DFT results

With HISS+SOC, we obtain for orthorhombic Sc₃SeP₂ (Immm, orthorhombic) a density of electronic states g(E) within roughly 0.2 eV on either side of the Fermi level of 0.224 states/eV per atom.
Calculations on Sc3Ga (Pm-3m) with LDA (remark: without LO-TO splitting) yield a highest phonon wavenumber at q = 0 (without LO–TO splitting) of 269 1/cm.
Calculations on RbKCaH4 (I4mm) with r²SCAN yield a formation energy per atom of -0.43 eV atom⁻¹.
Calculations on tetragonal MgCN₂ (I4̄2d, tetragonal) with r²SCAN yield a theoretical band-gap energy of 4.61 eV.
Calculations on cubic Sr₂AuP (Fm3̄m, cubic) with BLYP yield a compression modulus of 48 GPa.
With WC, we obtain for SrPtAs (P-6m2) a density of electronic states g(E) within roughly 0.2 eV on either side of the Fermi level of 0.495 states/eV per atom and an average v_F of 5.852 10⁵ m/s.
Calculations on hexagonal Ti₆GaAs₂ (P6̄2m, hexagonal) with HSE yield a formation energy per atom of -0.80 eV atom⁻¹.
Calculations on orthorhombic Cu₂MgGeS₂Te₂ (Fmm2, orthorhombic) with SevenNet-l3i5 (machine-learned potential) yield a compression modulus of 58 GPa.
With HISS, we obtain for Rb2AgAlBr6 (Fm-3m) a theoretical band-gap energy of 3.02 eV.
Calculations on monoclinic AuZrPO₅ (C2/c, monoclinic) with r²SCAN yield a formation energy per atom of -2.35 eV atom⁻¹.
With rVV10, we obtain for rhombohedral YHgNS (R3̄m, rhombohedral) a formation energy per atom of -0.60 eV atom⁻¹.
With TM, we obtain for tetragonal NbCu₂Al₃ (P4/mmm, tetragonal) a formation energy per atom of -0.21 eV atom⁻¹.
With HSE03, we obtain for tetragonal Sc₂AgIn (P4/mmm, tetragonal) (at 1 gigapascals) (remark: doubtful; without LO-TO splitting) a highest phonon wavenumber at q = 0 (without LO–TO splitting) of 223 1/cm.
Calculations on NaLaSSe (R3m) with PET-OMat-S (machine-learned potential) yield a volume of 27.4 Å3/atom.
With rMS-RPBEl, we obtain for CsCl-type RuAl a density of electronic states g(E) within roughly 0.4 eV on either side of the Fermi level of 0.762 states/eV per atom.
Calculations on monoclinic SnZnSeTe (Pm, monoclinic) with GGA-PBEsol yield a density of 5.774 g cm⁻³, an avg. NN distance r_NN of 2.553 Å, a length of lattice vector a of 4.265 Å, a unit-cell edge length b of 4.192 Å, a lattice constant c of 6.348 Å and a β angle of the conventional unit cell of 98.19 degrees.